Computed values

SCAN+rVV10 gives CaF2-type CoSi2 ((110) biaxial strain, ε_∥ = +3%, ε_⊥ = 0) a calculated E_g of 0.00 eV. HSE gives CaWO4 (space group I41/a) (+1.5% shear strain between [001] and [110]) a calculated E_g of 5.71 eV. HSE06+D3(BJ) gives HfS3Se7Zr4 (space group P3m1, trigonal) a calculated E_g of 1.01 eV. HSE predicts that CdIn2Li2Se6Zn (space group P1, triclinic) has a calculated E_g of 2.15 eV.